r²SCAN+rVV10 predicts that a hexagonal YNi2Ga(11-24) slab (#194) (ISPIN = 1) has a work function of 3.81 eV.
r2SCAN meta-GGA predicts that an orthorhombic LaNbN2(110) slab (#62) has a work function of 2.93 eV.
r2SCAN meta-GGA gives the (100) surface of Lu2RhAl4Si2 (I4/mmm) a work function of 4.08 eV.
DFT (PBEsol) predicts that the (10-10) surface of CoSn (P6/mmm) (no spin) has a work function of 4.36 eV.
r2SCAN meta-GGA predicts that a cubic Co17Ni12(110) slab (#217) has a work function of 4.65 eV.
r²SCAN+rVV10 predicts that a rhombohedral MgZr2(10-11) slab (#166) has a work function of 3.83 eV.
r2SCAN meta-GGA predicts that an orthorhombic YCoSi2(111) slab (#63) (ISPIN = 1) has a work function of 4.24 eV.
r²SCAN+rVV10 predicts that an orthorhombic Sc3AlSi2(113) slab (#63) has a work function of 4.16 eV.